Computed values

compound & space group & system & method & remark & result \\
\hline
CoSi2 & Fm-3m & fluorite-type structure, under a constant hydrostatic tension of 2 GPa, in tension along [111], other stresses relaxed, stress and strain counted from the hydrostatic state & DFT (r2SCAN) & the structure may change to another form before the highest stress & stiffness of the softest long-wavelength acoustic mode at a tensile strain of 17.5% 32.4 GPa; stiffness of the softest long-wavelength acoustic mode at a tensile strain of 22.5% 32.4 GPa \\
Σ13 (510)[001] symmetric tilt grain boundary in diamond-cubic Ge & - & - & DFT (r2SCAN) & not checked against measurements; may depend on the cell's size & work of separation (W_sep) 1.75 J/m2 \\
rupture of the Si–N linkage of Si(NHSiH3)3-NH2, a molecular model of silicon nitride, by HF together with HCl in aqueous medium & - & 3 further explicit waters, etchant at 1 mol/L, its parts already together, associative path & PBE0-D3(BJ)/SMD//B3LYP-D4 & this method missed its lab check; in ωB97M-V/SMD it lies below a neighboring minimum, so is no barrier from that side & free energy of the hydrogen-transfer transition state TS2 with respect to the isolated reactants at 25 °C -56.7 kJ mol⁻¹ \\
gaseous TaOCl2 & - & name: dichlorooxotantalum & ωB97X-D3(BJ) & - & tantalum–oxygen distance 1.701 Å; Ta–Cl distance (center to ligand) 2.296 Å; Cl-Ta-Cl bond angle 131 degrees; Cl–Ta–O interatomic angle 115 degrees \\
a-SiO2 on a-InGaZnO4 & - & Zn atom (bonded to 4 O at 1.96 to 2.08 Å; 4.4 Å from the defect's centre; 4.1 Å into the amorphous InGaZnO4 from the interface) at a Ga vacancy with added H (charge +1; spin moment 1 μB; 2.8 Å into the amorphous InGaZnO4 from the interface) in a stack & HSE06 ΔSCF & atoms' shifts narrowly missed their lab check; one small model of the interface; the mean of any spin-split line; includes a wider rearrangement of the stack & EB − ⟨EB⟩ for Zn 2p (average taken inside the amorphous InGaZnO4 without the defect) 0.65 eV \\
borophosphosilicate glass (BPSG) with 3 B and 2 P atoms per 14 Si atoms (Si28B6P4O75 cell) & - & reaction B-O + H2 → B-H + H-O of one molecule with one B-O bond, at one 1.35 Å bond picked as typical, with the attacked B bonded to 3 O, and the leaving O to 1 B and 1 Si at an angle of 142° to the bond, in the product & r2SCAN+rVV10 & the glass is a bond-switching model & B–O distance for the scissile bond (attacked to departing atom) 2.32 Å; d(B–H) between the attacked atom and the attacking atom from the molecule 1.19 Å; H–H separation between the attacking and transferring atoms of the molecule 3.20 Å; distance between the leaving O and the transferred H 0.97 Å \\
gas-phase reaction Al(nBu)Cl2 → AlCl2 + nBu & - & - & a collision-limit estimate on CCSD(T)//PBE0-D3(BJ) & not checked against measurements & log10 k∞ (s⁻¹), upper bound, 200 °C -16.9; log10 k∞ (s⁻¹), upper bound, 300 °C -10.4; log10 k∞ (s⁻¹), upper bound, 400 °C -5.9 \\
D022 Al3Nb & I4/mmm & D022 structure & hybrid DFT (HSE06) & not checked against measurements & SF, summed over both spins 3.21 Å⁻²; average carrier speed at the Fermi level 5.29 ×10⁵ m/s; electronic density of states at the Fermi energy, N(EF) 0.0825 states/(eV atom) \\
monoclinic (P21/c) ZrO2 with Ce on 12.5% of the cation sites, with the dopants filling adjacent cation planes in turn, normal to the polar phase's b axis & - & stress-free, Zr28Ce4O64 cell & HSE06 on r2SCAN+rVV10 geometries & not checked against measurements & HOMO energy relative to the polar Pca2_1 phase, anion-aligned -0.03 eV; conduction band edge relative to that of the polar Pca21 phase, with levels aligned at the anions 0.04 eV \\
an isolated pair of neutral H and Pd atoms & - & lowest electronic state found, positive if the Pd end is positive & scalar-relativistic r2SCAN & - & electric dipole moment at an internuclear distance of 0.25 Å 0.47 D; electric dipole moment at an internuclear distance of 0.3 Å 0.56 D; electric dipole moment at an internuclear distance of 0.35 Å 0.63 D; electric dipole moment at an internuclear distance of 0.4 Å 0.68 D; electric dipole moment at an internuclear distance of 0.45 Å 0.72 D; electric dipole moment at an internuclear distance of 0.5 Å 0.74 D \\
wurtzite InN & P6_3mc & Ti_i defect & r2SCAN with HSE06 band edges & a lower state may be missing; a further charge may be stable; this method missed its lab check & highest stable charge q 4 e; lowest stable charge state q 0.00 e \\
clean Ru(0001) surface & - & N atom (bonded to 2 C and Hf, and to Ru of the surface; one of 3 alike) of intact adsorbed Hf(NEtMe)4, coverage 0.63 per nm² & r2SCAN on r2SCAN+rVV10 geometries & - & atoms-in-molecules (AIM) charge on N in the ground state -1.22 e; net Bader charge of the core-ionized nitrogen atom, core-hole charge included -1.19 e; adsorbate's uptake of Bader electrons in response to core ionisation (overstates the charge transfer) 0.63 \\
clean Cu(111) surface & - & HfCl4 adsorbed on a full inhibitor layer of iodoethane (bound by EtI → C2H5* + I*; 2.7 per nm²), 1.48 nm² cell & r2SCAN+rVV10 & the inhibitors move aside, over an unknown barrier & closest approach of the molecule's Cl to any surface Cu atom 2.49 Å; minimum Hf(molecule)–I(inhibitor) distance 3.14 Å; vertical position of the precursor's Hf atom relative to the topmost non-hydrogen atom of the unperturbed layer, positive above 1.4 Å; Bader charge of the adsorbate -0.14 e \\
antiparallel bilayer of GaSe-type AlS on H-MoTe2 in AbA CbbC stacking & - & sites lettered from the bottom, anions in capitals, strained to a common lattice & HSE06 on r2SCAN+rVV10 geometries & not checked against measurements & VBM at K relative to the vacuum level above -5.135 eV; share of the VBM partial charge density in layer 1 from the bottom 100 %; share of the VBM partial charge density in layer 2 from the bottom 0.00 %; CBM energy at the M point referenced to the top-surface vacuum level -3.953 eV; layer-resolved CBM weight (layer 1, numbered bottom to top) 3 %; layer-resolved CBM weight (layer 2, numbered bottom to top) 97 % \\
amorphous InGaZnO4 & - & Zn atom (bonded to 3 O and 1 H; to 4 O without the defect; 1.72 Å from the defect) at an O vacancy holding two H (charge +2; as one H on metal and a hydroxyl; the missing O was bonded to 1 Ga and 3 Zn; nearest metals Zn at 1.8 Å, Zn at 1.9 Å, Zn at 2.7 Å, Ga at 3.1 Å and In at 3.4 Å) & DFT (r2SCAN) & such values missed their lab check; a learned potential made the glass & electric quadrupole interaction constant C_Q(⁶⁷Zn) -16.0 MHz; electric field gradient asymmetry parameter 0.74 \\
amorphous HfO2 with 6.7 OH per 100 Å² of surface & - & reaction C5H7O2* + H2O → Hacac + OH* at a full inhibitor layer of acetylacetone (enol) (bound by Hacac + OH* → C5H7O2* + H2O; 3.3 per nm²), 1.19 nm² cell & r2SCAN+rVV10 & this method missed its lab check on layers' densities and losses; one patch of a glass that a learned potential made & reaction energy to the fully separated products, referenced to the separated reactants 0.80 eV \\
the aqueous oxidation of the Si-Si bond of Si(BH3⁻)(SiH3)(OH)-SiH3 (a cluster model of silicon with boron) by HO2⁻ & - & 3 further explicit waters, etchant at 1 mol/L, multistep oxidation & DLPNO-CCSD(T)/CBS//B3LYP-D4 plus ωB97M-V/SMD solvation & this method missed its lab check; continuum solvation is poor at so high a charge & largest free energy barrier at 25 °C measured from the reactants or any preceding minimum 53.5 kJ mol⁻¹; base-10 logarithm of the per-bond Eyring rate in s⁻¹ at 25 °C and an etchant concentration of 1 mol L⁻¹ 3.4 \\
AlN(10-10)-supported Cu_5 cluster (bare support) & - & lowest form found, unreacted with the surface & r2SCAN+rVV10 & this method missed its lab check & binding energy per atom relative to isolated adatoms (positive = bound) 0.72 eV; energy to remove one atom from the cluster as an isolated adatom 1.11 eV; ΔE per atom relative to bulk metal 0.92 eV; Eb/n relative to isolated gas-phase atoms (positive = bound) 3.22 eV; fragmentation energy, N → 3 + 2 atoms, both fragments adsorbed 1.04 eV \\
amorphous In-Ga-Zn-O (In:Ga:Zn = 1:2:1) & - & O atom (of a hydroxyl; neighbours Ga at 1.90 Å (which has 4 O), Ga at 1.97 Å (5 O); H at 0.971 Å; 0.97 Å from the defect) at interstitial H (charge +1; as a hydroxyl; nearest metals Ga at 2.4 Å, Ga at 2.4 Å, Zn at 2.4 Å, Ga at 2.7 Å and Zn at 2.8 Å) & r2SCAN with half a core hole & such values missed their lab check; a learned potential made the glass & O K-edge onset energy relative to that of the same atom in the defect-free cell 1.97 eV; O K-edge XANES centroid shift (same atom, with defect minus without) 1.30 eV \\
gas-phase reaction InCl(OH)2 → InCl(OH) + OH & - & - & CCSD(T)//PBE0-D3(BJ) & not checked against measurements & ΔH_diss(298 K) of the bond 346.8 kJ mol⁻¹ \\
La3Pt3Bi4 & I-43d & r2SCAN structure & HSE06 + Boltzmann transport with a constant mean free path & the same calculation in r2SCAN missed its lab check; without dispersion, so weakly bound layers or chains may lie too far apart & apparent charge-carrier density from the modulus of the mean Hall constant at 295 K 2.03 ×10²² cm⁻³; μ_Hall/ℓ (T = 295 K, MFP ℓ in nm) 0.767 cm² V⁻¹ s⁻¹ \\
amorphous indium-zinc oxide (1:3 In:Zn) & - & O atom (bonded to 1 In and 3 Zn; 2.70 Å from the defect) at an O vacancy holding two H (charge +2; as one H on metal and a hydroxyl; the missing O was bonded to 3 In and 1 Zn; nearest metals Zn at 2.1 Å, In at 2.1 Å, In at 2.2 Å, In at 2.7 Å and Zn at 2.8 Å) & LAK on r2SCAN geometries & such values missed their lab check; a learned potential made the glass & ¹⁷O QCC (C_Q) 2.51 MHz \\
amorphous Si3N4 film surface with NH2 and NH site densities of 4.3 and 4.3 nm⁻², respectively & - & reaction N-H* + AlCl3 → N-AlCl2* + HCl, 1.16 nm² cell & HSE06-D3(BJ)//r2SCAN+rVV10 & r2SCAN+rVV10 missed its lab check on barriers; its edge-sharing tetrahedra may be unusually reactive; one patch of a glass that a learned potential made; the slab has a lower form & activation energy from the adsorbed state 1.12 eV; saddle-point energy relative to the isolated reactants -1.62 eV \\
slab model of the monoclinic Hf0.5Zr0.5O2 (001) surface (P21/c, free-standing, 6 cation layers) & - & Hf and Zr in alternate planes, at -3% biaxial strain, bare & LDA on r2SCAN+rVV10 geometries & not checked against measurements & γ_surf (mean of both faces, relative to the equally strained crystal) 1.8 J/m2; E_rel (ref. bulk m-phase, P21/c, at zero strain) 509.4 meV per cation; energy of the corresponding bulk at the same strain with respect to unstrained monoclinic (P21/c) bulk 46.0 meV per cation; magnitude of the vacuum-level offset between the two faces 0.09 eV \\
a-SiO2 functionalized with OH at 4.1 groups/nm² & - & Si atom (in C2H6ClSi; bonded to 2 C and Cl, and to O of the surface) of the adsorbed product of the step O-H* + SiMe3Cl → O-SiMe2Cl* + CH4, coverage 0.69 per nm² & r2SCAN on r2SCAN+rVV10 geometries & one small patch, and a learned potential made the glass; the surface is metastable, as it has a lower form; the product may have lower forms & atoms-in-molecules (AIM) charge on Si in the ground state 2.92 e; net Bader charge of the core-ionized silicon atom, core-hole charge included 2.32 e; adsorbate's uptake of Bader electrons in response to core ionisation (overstates the charge transfer) 0.21 \\
an isolated pair of neutral K and As atoms & - & lowest electronic state found & scalar-relativistic r2SCAN & - & highest occupied orbital eigenvalue εH at 1.1 Å -3.93 eV; highest occupied orbital eigenvalue εH at 1.2 Å -3.98 eV; highest occupied orbital eigenvalue εH at 1.3 Å -4.02 eV; highest occupied orbital eigenvalue εH at 1.4 Å -4.04 eV; highest occupied orbital eigenvalue εH at 1.5 Å -4.03 eV; highest occupied orbital eigenvalue εH at 1.6 Å -4.01 eV \\
gas-phase reaction Rh(OH)3⁻ → Rh(OH)2 + OH⁻ & - & - & ωB97M-V//ωB97X-D3(BJ) & not checked against measurements & E_diss at 0 K 3.07 eV \\
the aqueous equilibrium [TaO(OH)3(H2O)2] + C2H2O4 ⇌ [Ta(C2O4)(OH)3(H2O)] + 2 H2O & - & ligand, in any protonation state: oxalate & ωB97M-V/SMD//B3LYP-D4 with 12 explicit outer waters & not checked against measurements, and ωB97M-V/SMD's mean absolute error on binding constants is 1.8 log units & logarithmic equilibrium constant log K at 25 °C 6.2; standard reaction Gibbs energy at 25 °C -35.3 kJ mol⁻¹ \\
an isolated pair of neutral O and Cd atoms & - & lowest electronic state found, relative to the separate atoms & scalar-relativistic Hartree-Fock & not checked against measurements & interaction potential at an internuclear distance of 1.8 Å 0.778 eV; interaction potential at an internuclear distance of 2 Å 0.039 eV \\
the reaction MoCp2Cl2* + O* → Mo(cyclo[CCHCHCHCH])CpCl2* + OH* on Mo(110) & - & - & harmonic transition-state theory on r2SCAN+rVV10//rev-vdW-DF2 & the same calculation in rev-vdW-DF2 missed its lab check on barriers; the path may rise further; the barrier may be far too high, as the path may not begin at the reactant's lowest pose; only an estimate, as no saddle converged; further bonds break past the saddle & log10 of the forward rate constant in s⁻¹ at 200 °C, per site at unit coverages 4.7; log10 of the forward rate constant in s⁻¹ at 300 °C, per site at unit coverages 6.1; log10 of the forward rate constant in s⁻¹ at 400 °C, per site at unit coverages 7.1; log₁₀(k_−1/s⁻¹), reverse step, per site with θ = 1 for each reacting adsorbate, T = 300 °C -18.7 \\
YCoSi2 & Cmcm & r2SCAN structure, axes c < a < b & r2SCAN + spin-orbit coupling & - & ballistic conductance per unit area across the (001) plane 0.745 ×10¹⁵ S/m²; ballistic conductance per unit area across the (100) plane 0.620 ×10¹⁵ S/m²; ballistic conductance per unit area across the (010) plane 0.313 ×10¹⁵ S/m²; ballistic conductance per unit area across the (110) plane 0.609 ×10¹⁵ S/m²; ballistic conductance per unit area across the (101) plane 0.692 ×10¹⁵ S/m²; ballistic conductance per unit area across the (011) plane 0.730 ×10¹⁵ S/m² \\
Cl on N's site in a stack of monoclinic ZrO2(010) between TiN(001) electrodes with 5.5 more O per nm² & - & in the electrode's outer plane at interface 1, at a site bonded to 5 Ti, 9.2×10¹³ per cm² & hybrid DFT (HSE06) & one site in one model & Bader charge of the Cl atom -0.76 e \\